Calculated properties

- HfZr2TiN4 (P4mm), (110) surface, 6.7 Å film: PET-OMat-S (machine-learned potential) γ_surf 1.1 J/m^2
- WTiMo2S8 (Imm2), neutral molybdenum vacancy (V_Mo), 24-site supercell, all Δμ = 0 relative to the elemental phases: HSE06+D3(BJ) (remark: doubtful: it includes the strain energy of another functional's geometry) ΔEf 7.0 eV
- Na2CuF4 (P2_1/c), (010) surface, d_slab = 9.2 Å: LDA net magnetization 0.1 μ_B/atom
- 12H-cadmium iodide (P-3m1), sheet, thickness of 3 layers: HSE06+D3 mean nearest-neighbour (NN) spacing 3.002 Å, thickness excluding van der Waals radii 17.52 Å, mean interlayer distance 7.048 Å